Calculated properties

Q: What does DFT-r2SCAN give for Si_Al in CsCl-type RuAl (1 in 16)?
A: The mean density of states in a window of roughly ±0.4 eV centred on E_F is 0.698 states/eV per atom.

Q: What does DFT-PBE give for LuY (R-3m)?
A: The calculated bandgap is 0.00 eV.

Q: What does DFT-PBEsol give for a thin film exposing the (10-10) face of PtCrSb2 (about 7 Å thick, with P for the outermost Sb)?
A: The mean nearest-neighbour (NN) spacing is 2.550 Å, the vertical distance between the top and bottom atoms is 4.776 Å and the d_NN between a substituted site and the rest of the film is 2.505 Å.

Task: estimate the PBE0@PBE result for the (0001) surface of GaInO3 (R-3) (4.7 Å film).
Answer: ionisation energy 6.96 eV

Q: What does GFN1-xTB (tight binding) give for PbSi3GeC5 (R3m)?
A: The hole effective mass (harmonic mean over directions) is 1.442 mₑ and the formation energy referenced to the R3m phases of PbSi4C5 and PbGe4C5 is -35.98 meV atom⁻¹.

Q: What does SCAN give for N_S in Ag2S (Cmcm) (1 in 8) (remark: doubtful)?
A: The total magnetic moment per cell is 0.447 Bohr magnetons and the maximum site-projected spin moment is 0.125 Bohr magnetons.

Q: What does HSEsol give for GeSiN2O (Cm)?
A: The calculated minimum direct band gap is 5.515 eV.

Q: What does PET-MAD-S 1.6 (machine-learned potential) give for LuLaTe6 (Amm2) (remark: doubtful: it includes the strain energy of another functional's geometry)?
A: The heat of formation is -1.07 eV/atom.

Task: estimate the SCAN result for Sn substituting for Al in GaAlSb2 (R3m) (1 in 7).
Answer: calculated electronic gap between occupied and empty levels 0.000 eV

Q: What does MACE-MPA-0 (machine-learned potential) give for neutral V_O in α-quartz GeO2 (27-atom cell, Ge-rich)?
A: The formation enthalpy is 1.05 eV.

Q: What does DFT-PBEsol give for B2 SiRu?
A: The mean density of states in a window of roughly ±0.4 eV centred on E_F is 0.143 states/eV per atom.

Q: What does DFT-PBE give for ordered Hf0.5ZrTi0.5N (Amm2)?
A: The cell parameter a is 3.229 Å, the unit-cell edge length b is 7.685 Å, the cell parameter along the c axis is 7.298 Å, the ρ is 8.009 g cm⁻³, the mean nearest-neighbour (NN) spacing is 2.187 Å and the shortest interatomic distance is 2.121 Å.

Task: estimate the PBE+D3(BJ) result for a 2D sheet of Sb2SSeTe (R3m) (1 layer) (remark: doubtful).
Answer: ionisation energy 4.93 eV

Task: estimate the PBE+D3(BJ) result for neutral V_Ti in beta-TiCl3 (24-atom cell).
Answer: average outward relaxation of the first-neighbor shell around the defect 0.046 Å and maximum host-atom displacement 0.361 Å

Q: What does DFT (LDA) give for a sheet of BiInSe3 (R3m) (1 layer) (remark: doubtful)?
A: The ionisation energy is 5.92 eV.

Q: What does rev-vdW-DF2 give for Bi_S (site 2 of 4) in MoSTe (P3m1) (25% Bi)?
A: The cell parameter a is 3.360 Å, the cell parameter along the c axis is 27.33 Å, the ⟨d⟩ from the doped site to its 3 NNs is 2.959 Å and the change in average atomic volume is 4.436 %.

Q: What does DFT-r2SCAN give for the (11-20) facet of Ga2CO (P3m1) (6.7 Å film)?
A: The calculated minimum direct band gap is 0.234 eV.

Q: What does DFT-PBE give for In3Ga3P5As (Cm)?
A: The heat of formation is -0.30 eV/atom.

Task: estimate the revPBE result for ordered Sc0.5Al0.5N (P3m1) (remark: doubtful: it includes the strain energy of another functional's geometry).
Answer: heat of formation -1.48 eV/atom

Task: estimate the HSE06@PBE result for the (001) facet of alpha-MgH2 (P4_2/mnm) (12.0 Å film).
Answer: calculated bandgap 4.47 eV

Q: What does PBE+D3(BJ) give for a 2D sheet of HfS2 (P6_3mc) (4 layers)?
A: The mean nearest-neighbour (NN) spacing is 2.543 Å, the vertical distance between the top and bottom atoms is 20.41 Å and the avg. interlayer spacing is 5.830 Å.

Task: estimate the PBE+D3(BJ) result for a 2D sheet of Ta3Br8 (P-3m1) (1 layer).
Answer: mean nearest-neighbour (NN) spacing 2.630 Å, vertical distance between the top and bottom atoms 3.803 Å and cell parameter a 7.041 Å

Q: What does DFT (LDA) give for the (11-20) facet of Ga2AlPAs2 (P3m1) (7.9 Å film)?
A: The conduction band minimum below the vacuum level is 4.25 eV.

Task: estimate the r2SCAN+rVV10 result for S_I in MoPI (P6_3mc) (1 in 8).
Answer: substitution energy -1.79 eV